Simulation summary

Within DFT (r2SCAN), Cd$_{2}$SiGeP$_{3}$As (space group P1) (remark: doubtful) is found to have an electron effective mass of 0.23 electron masses.
Pb8Se3S5 (space group P2/m) was studied in DFT (r2SCAN) (remark: doubtful), where its electron effective mass equals 0.17 electron masses.
Within DFT (r2SCAN), AlAgSiTeSe$_{3}$ (space group P1) is found to have an electron effective mass of 0.24 electron masses.
Within rVV10, a sheet of W2Mo3S9Se (space group Cm) (1 layer) is found to have an electron effective mass of 0.45 electron masses.
An atomically thin sheet of diindium pentatelluride(II) (space group C2/c) (3 layers) was studied in rVV10, where its electron effective mass equals 0.24 electron masses.
Within DFT (r2SCAN), V$_{2}$HfO$_{6}$ (space group C2/m) is found to have an electron effective mass of 1.70 electron masses.
Within DFT (LDA), Nb$_{2}$RbCsN$_{4}$ (space group F$\bar{4}$3m) is found to have an electron effective mass of 0.33 electron masses.
Within MGGAC, Ga2AlAsSe3 (space group Cm) is found to have an electron effective mass of 0.19 electron masses.
Within DFT-PBEsol, NiPt$_{2}$Ti$_{3}$Si$_{3}$ (space group P3m1) is found to have an electron effective mass of 1.84 electron masses.
Ca$_{2}$SCl$_{2}$ (space group P$\bar{3}$m1) was studied in HISS, where its electron effective mass equals 0.63 electron masses.
BaI$_{4}$ (space group P$\bar{1}$) was studied in DFT (r2SCAN) (remark: doubtful), where its electron effective mass equals 1.85 electron masses.
Ga$_{3}$InTe$_{10}$ (space group Cm) was studied in rev-vdW-DF2 (remark: doubtful), where its electron effective mass equals 0.31 electron masses.
Within DFT (LDA), MgBeSe2 (space group Cm) (remark: doubtful) is found to have an electron effective mass of 0.49 electron masses.
A sheet of LuInI6 (space group C2) (1 layer) was studied in HSE06+D3 (remark: doubtful), where its electron effective mass equals 0.76 electron masses.
Al2ZrO5 (space group Cmcm) was studied in hybrid DFT (HSE06), where its electron effective mass equals 1.28 electron masses.
Within DFT (r2SCAN), Mg$_{2}$KCsAs$_{2}$ (space group P4mm) is found to have an electron effective mass of 0.18 electron masses.
SnPb$_{3}$Se$_{2}$Te$_{2}$ (space group Cm) was studied in DFT (LDA) (remark: doubtful), where its electron effective mass equals 0.22 electron masses.
Within DFT (r2SCAN), OsBeSi (space group I4mm) is found to have an electron effective mass of 0.52 electron masses.
Within r2SCAN+D4, As$_{4}$Te$_{3}$S$_{3}$ (space group Cm) (remark: doubtful) is found to have an electron effective mass of 0.27 electron masses.
HfSr$_{2}$Te$_{4}$ (space group Pbam) was studied in DFT-PBEsol (remark: doubtful: the gap is so narrow that the bands may be inverted), where its electron effective mass equals 0.36 electron masses.
Within HSE06+D3(BJ), an atomically thin sheet of Ga$_{3}$In$_{3}$STe$_{5}$ (space group Cm) (1 layer) is found to have an electron effective mass of 0.29 electron masses.
Within DFT-PBEsol, LaTaN2O (space group P21/m) is found to have an electron effective mass of 0.90 electron masses.
Ga$_{2}$Al$_{3}$N$_{3}$As$_{2}$ (space group C2) was studied in DFT-PBEsol, where its electron effective mass equals 0.13 electron masses.
Sn2SeSO10 (space group C2) was studied in hybrid DFT (HSE06), where its electron effective mass equals 0.48 electron masses.